ωB97M-V//ωB97X-D3(BJ) predicts that gaseous AlH(SMe) (name: hydrido(methanethiolato)aluminium) has an Al 3p AO contribution to the ionized MO (vertical ionization) of 40 %, an Al 3s AO contribution to the ionized MO (vertical ionization) of 29 %, a S 3p AO contribution to the ionized MO (vertical ionization) of 15 %, a H 1s AO contribution to the ionized MO (vertical ionization) of 9 %, a proportion of the orbital losing an electron on vertical ionization that is not described by the free atoms' occupied shells of 8 % and a root-mean-square (RMS) radius of the orbital from which the electron is removed in vertical ionization of 1.9 angstrom.
ωB97M-V//ωB97X-D3(BJ) gives gaseous AlH(NEtMe2) (name: (ethyldimethylamine)hydridoaluminium) an Al 3p AO contribution to the ionized MO (vertical ionization) of 39 %, an Al 3s AO contribution to the ionized MO (vertical ionization) of 37 %, a H 1s AO contribution to the ionized MO (vertical ionization) of 16 %, a proportion of the orbital losing an electron on vertical ionization that is not described by the free atoms' occupied shells of 4 % and a root-mean-square (RMS) radius of the orbital from which the electron is removed in vertical ionization of 1.9 angstrom.